Computed values

compound & symmetry & case & theory & remark & formation energy per atom [eV atom⁻¹] \\
\hline
ordered Sc0.5In0.5N & Pmm2, #25 & - & r²SCAN & doubtful: it includes the strain energy of another functional's geometry & -1.04 \\
TaNb2N3 & Cmcm, #63 & Cmcm chemical order, 44% hetero-pairs & GGA-PBE & - & -1.12 \\